Computed values

Task: estimate the rev-vdW-DF2//r2SCAN+rVV10 result for the reaction Si(nBu)(OH)3 → C4H11O3Si* + H* (by O-H scission; Si(nBu)(OH)3 = butyltrihydroxysilane) on amorphous Al$_2$O$_3$ with 7.2 OH/nm² (1.11 nm² periodic slab model) (remark: r2SCAN+rVV10 missed its lab check on barriers; crowded by its periodic images; one patch of a glass that a learned potential made; the slab has a lower form).
Answer: barrier height measured from the adsorbed state 0.58 eV and transition-state energy referenced to the reactants at infinite separation -1.28 eV

Q: What does ωB97M-V//r2SCAN+rVV10 give for the reaction O-Hf(NMe2)3* + H2O → O-Hf(NMe2)2(OH)* + HNMe2 (co-reactant's ligand exchange; following O-H* + Hf(NMe2)4 → O-Hf(NMe2)3* + HNMe2; the grafted Hf is bonded to two O and one OH of the surface) on hydroxylated monoclinic HfO2(001), with 7.6 bridging OH per nm² (1.06 nm² cell) (remark: r2SCAN+rVV10 missed its lab check on barriers)?
A: The activation barrier from an intermediate is 0.20 eV, the apparent barrier referenced to separated reactants is -0.93 eV, the activation energy of the reverse reaction starting from an intermediate is 0.46 eV and the overall kinetic barrier for reaction and desorption (largest cumulative climb between any state and a later one) is 1.08 eV.